Computed values

formula & symmetry & case & method & remark & result \\
\hline
Ba2CoAgN & P4/mmm & neutral Co vacancy, 30-atom cell & HSE06 & doubtful & net spin moment of the cell 4.286 μB; largest spin moment on one atom 1.715 μB \\
SnCa3F2 & Cmcm & neutral v_F, simulation box of 24 atoms & r2SCAN & - & net spin moment of the cell 1 μB; largest spin moment on one atom 0.042 μB \\
inverse Heusler Mn2CoAl & F-43m & Zr substituting for Al, 1 in 8 & PBEsol & doubtful: the moment doesn't fit the electron count, so bands are partly filled on this k-mesh & net spin moment of the cell 16.85 μB; largest spin moment on one atom 2.523 μB \\
rock-salt CdS & Fm-3m & Sb substituting for Cd, 25% Sb & PBEsol & doubtful & net spin moment of the cell 0.120 μB; largest spin moment on one atom 0.042 μB \\
La3CrAlS7 & P63 & neutral La interstitial, 24-atom cell & r2SCAN & - & net spin moment of the cell 9 μB; largest spin moment on one atom 3.768 μB \\
cubic tungsten trioxide & - & Re_W, dopant: Re, 11.1% & PBEsol & doubtful & net spin moment of the cell 0.179 μB; largest spin moment on one atom 0.022 μB \\
Zn8S5SeTe2 & P3m1 & neutral Zn vacancy (site 3 of 8), 48-atom cell & r2SCAN & doubtful & net spin moment of the cell 0.497 μB; largest spin moment on one atom 0.043 μB \\
cubic calcium metasilicate perovskite & - & Ir_Si, 1 in every 7 substituted & TM & - & net spin moment of the cell 1 μB; largest spin moment on one atom 0.562 μB \\
Pt7Ni & Fm-3m & neutral B interstitial, 32-atom cell & PBEsol & doubtful & net spin moment of the cell 5.788 μB \\
BaZnTe2O7 & Ama2 & I substituting for Te (6-fold site), 1 in 8 & PBEsol & - & net spin moment of the cell 1 μB; largest spin moment on one atom 0.161 μB \\
wurtzite boron nitride & - & Se_B, 1 in every 24 substituted & PBEsol & - & net spin moment of the cell 1 μB; largest spin moment on one atom 0.184 μB \\
HgAcO6I & P312 & neutral I_i, simulation box of 27 atoms & mBEEF & - & net spin moment of the cell 1 μB; largest spin moment on one atom 0.426 μB \\
Pb2Tl2Se3 & P-1 & In_Pb, 1 in every 8 substituted & LDA & doubtful: the moment doesn't fit the electron count, so bands are partly filled on this k-mesh & net spin moment of the cell 0.727 μB; largest spin moment on one atom 0.205 μB \\
double perovskite WCdBa2O6 & - & Li_Cd, 1 in every 4 substituted & PBEsol & doubtful & net spin moment of the cell 0.996 μB \\
inverse spinel nickel aluminate & Imma & neutral Li_i, simulation box of 28 atoms & MS1 & - & net spin moment of the cell 7 μB; largest spin moment on one atom 1.668 μB \\
MnSb4Se7 & C2/m & neutral Se vacancy (next to 1 Mn and 3 Sb), 36-atom cell & r2SCAN & not the ground state & net spin moment of the cell 15 μB; largest spin moment on one atom 4.465 μB \\
gallium selenide & P-6m2 & Au_Se (site 2 of 2), 1 in every 16 substituted & r2SCAN & doubtful: the moment doesn't fit the electron count, so bands are partly filled on this k-mesh & net spin moment of the cell 0.778 μB; largest spin moment on one atom 0.090 μB \\
Hg2PCl2 & C2/m & Ag substituting for Hg (next to 1 Cl and 1 P), 1 in 12 & LDA & doubtful: the moment doesn't fit the electron count, so bands are partly filled on this k-mesh & net spin moment of the cell 0.778 μB; largest spin moment on one atom 0.200 μB \\
Zn2GeSiN4 & I-4 & Bi_Ge, 1 in every 4 substituted & TASK & - & net spin moment of the cell 0.994 μB; largest spin moment on one atom 0.180 μB \\
MgAg2SnSe4 & I-42m & As substituting for Se, 5% As & r²SCAN+D3(BJ) & - & net spin moment of the cell 1 μB; largest spin moment on one atom 0.322 μB \\
PtBr2I2 & Cmmm & Se_I, 1 in every 10 substituted & r²SCAN+D3(BJ) & - & net spin moment of the cell 1 μB; largest spin moment on one atom 0.559 μB \\
AuSr8As5 & I-4 & neutral Au_As (site 1 of 2), simulation box of 28 atoms & PBEsol & doubtful: the moment doesn't fit the electron count, so bands are partly filled on this k-mesh & net spin moment of the cell 0.789 μB; largest spin moment on one atom 0.051 μB \\
RhNaSe2 & R-3m & neutral Rh_Na, simulation box of 28 atoms & r²SCAN+rVV10 & - & net spin moment of the cell 2 μB; largest spin moment on one atom 1.420 μB \\
ordered Cs0.75K0.25Cl & Cmmm & neutral v_Cs (site 1 of 2), simulation box of 32 atoms & PBEsol & - & net spin moment of the cell 0.962 μB; largest spin moment on one atom 0.093 μB \\
Zn3Cd3Se5Te & P3m1 & Au_Zn (site 2 of 3), 1 in every 12 substituted & DD-r²SCANH & doubtful & net spin moment of the cell 0.000 μB; largest spin moment on one atom 0.046 μB \\
digallium pentatelluride & I4/m & Ta_Te (3-fold site), 1 in every 20 substituted & optB88-vdW & doubtful: the moment doesn't fit the electron count, so bands are partly filled on this k-mesh & net spin moment of the cell 0.852 μB; largest spin moment on one atom 0.520 μB \\
Zn6MgSe5Te2 & R3m & Au_Zn (site 2 of 6), 1 in every 18 substituted & PBEsol+D3 & doubtful: the moment doesn't fit the electron count, so bands are partly filled on this k-mesh & net spin moment of the cell 0.550 μB; largest spin moment on one atom 0.101 μB \\
AlNiCoFe & F-43m & neutral v_Co, simulation box of 32 atoms & PBEsol & doubtful & net spin moment of the cell 33.9 μB \\
Al4GaB3N8 & Cm & neutral v_Al (site 3 of 4), simulation box of 48 atoms & r2SCAN & - & net spin moment of the cell 3 μB; largest spin moment on one atom 0.577 μB \\
wolframite-type nickel molybdate & - & Sb_Ni, 1 in every 4 substituted & AM05 & - & net spin moment of the cell 5 μB; largest spin moment on one atom 1.354 μB \\
Ga5In3P5As3 & Pmm2 & neutral v_As (next to 2 Ga and 2 In), simulation box of 32 atoms & PBEsol & doubtful & net spin moment of the cell 0.333 μB; largest spin moment on one atom 0.029 μB \\
gold(III) phosphate & C2/c & Ge_Au, 1 in every 6 substituted & r2SCAN & - & net spin moment of the cell 1 μB; largest spin moment on one atom 0.572 μB \\